Computed values

Task: estimate the PBEsol result for Zr2GeSb3 (P-4m2) (remark: without LO-TO splitting).
Answer: highest Γ-point phonon frequency 215 1/cm

Q: What does HISS give for Nb4Cu3 (P6/mmm)?
A: The average volume per atom is 15.2 Å^3/atom.

Q: What does PBEsol give for Y3Ge7 (Cmmm) (under biaxial strain of +3.6% in the (001) plane, other dimensions fixed)?
A: The computed band gap is 0.00 eV.

Q: What does Stillinger-Weber (force field) give for Cd3ZnS3Te (P3m1) (+1% uniaxial strain along [11-20])?
A: The average volume per atom is 25.5 Å^3/atom.

Task: estimate the PBEsol result for KAlSe2 (I4/mcm).
Answer: lowest ω_opt(Γ) (< 0 if imaginary) 79.46 1/cm

Q: What does PBEsol give for In3BAl2Sb6 (Pmm2)?
A: The formation enthalpy is 0.08 eV per atom.

Task: estimate the r2SCAN-L result for Li3ScBi2 (P-3m1) (cell parameters taken from Li3YBi2).
Answer: mean density of states in a window of roughly ±0.2 eV centred on EF 0.140 states/eV per atom

Q: What does BEEF-vdW give for Cd2CuC10N4O8H14Cl4 (P-1)?
A: The computed band gap is 1.09 eV.

Task: estimate the PBEsol result for Ir5Co (C2/m) (spin spiral, turn angle 120°) (remark: doubtful).
Answer: E − E(parallel-spin start) 27.08 meV per Co atom

Task: estimate the GW (G0W0 from r2SCAN) result for cesium calcium iodide (Cmcm).
Answer: computed lowest direct bandgap 6.208 eV

Q: What does PBEsol give for KInCl3 (R-3)?
A: The average volume per atom is 30.4 Å^3/atom.

Task: estimate the r2SCAN+rVV10 result for ScBN2 (P-6m2) (cell parameters taken from AlBN2).
Answer: computed band gap 0.00 eV